low-density a-InGaZnO4 (ρ = 5.24 g/cm³), O atom (neighbours Ga at 1.85 Å (which has 4 O), Ga at 1.99 Å (5 O), In at 2.23 Å (6 O), In at 2.47 Å (5 O); 3.33 Å from the defect) at an O vacancy (charge +2; the missing O was bonded to 2 Ga and 1 Zn; nearest metals Zn at 2.3 Å, Ga at 2.5 Å, Ga at 2.7 Å, In at 3.3 Å and Ga at 3.8 Å)
functional: HSE06 on r2SCAN geometries
remark: such values missed their lab check; a learned potential made the glass; includes a lasting rearrangement of the glass
quadrupole coupling C_Q of ¹⁷O: -2.96 MHz
field-gradient asymmetry η: 0.57